Within DFT-LDA, hexagonal Al₂GaInO₆ (space group #187) (P = 6 GPa) is found to have an electron band mass of 0.30 m_e.